First-principles data

Crystal & Space group & Case & Theory & Remark & Result \\
\hline
am-HfO2 with a surface OH concentration of 6.7 per nm² & - & C atom (in C5HF6O2; bonded to O and 2 C; one of 2 alike) of reacted hexafluoroacetylacetone (enol) (split into C5HF6O2 (on Hf) and H (on O)), areal coverage of 0.84 per square nanometer & r2SCAN ΔSCF on r2SCAN+rVV10 geometries & not checked against measurements; one small patch, and a learned potential made the glass; other products may be lower; less sure, as electrons probably drifted into a level that the hole pulls down & core-level C 1s binding-energy shift (relative to C bonded to O and 2 C in gaseous Hhfac, a mean over 2 such atoms) -2.39 eV; final-state (screening) part of the C 1s shift (relative to C bonded to O and 2 C in gaseous Hhfac, a mean over 2 such atoms) -1.35 eV \\
α-cristobalite SiO2(101) with 4.9 single silanols per nm² & - & C atom (in C6H13O3V; bonded to O and 2 C) of the adsorbed product of the step O-VO(OiPr)2* + H → O-VO(OiPr)(OCMe2)* + H2 (earlier: VO(OiPr)3 binds at O-H and loses OiPr as iPrOH), coverage 0.61 per nm² & r2SCAN ΔSCF on r2SCAN+rVV10 geometries & not checked against measurements; the product may have lower forms; less sure, as electrons probably drifted into a level that the hole pulls down & core-level C 1s binding-energy shift (relative to C bonded to H, O and 2 C in gaseous VO(OiPr)3) 0.50 eV; final-state (screening) part of the C 1s shift (relative to C bonded to H, O and 2 C in gaseous VO(OiPr)3) -1.94 eV \\
dimerized Si(100) (2×1) with a monolayer of Cl, one on each dimer atom & - & C atom (in CH3; bonded to 3 H, and to Si of the surface) of reacted AlMe2(OiPr) (split into C4H10AlClO (with Cl from the slab, with no bond to the surface) and CH3 (on Si)), areal coverage of 0.85 per square nanometer & HSE06 ΔSCF on r2SCAN+rVV10 geometries & not checked against measurements; other products may be lower & C 1s XPS chemical shift vs. gas-phase DMAI (its C bonded to 3 H and Al) -0.23 eV \\
C & Fd-3m & As on C's site next to Be on C's site, charge -1, atom: C with 3 C at 1.50 to 1.52 Å and 1 Be at 1.61 Å, 1.6 Å from the defect & r2SCAN ΔSCF & such values missed their lab check; one k-point can split like atoms by about 0.3 eV & ΔE_B(C 1s) relative to the perfect crystal -3.14 eV; C 1s initial-state CLS vs. defect-free bulk -3.17 eV; core-hole screening component of the carbon 1s XPS chemical shift vs. the defect-free crystal 0.03 eV \\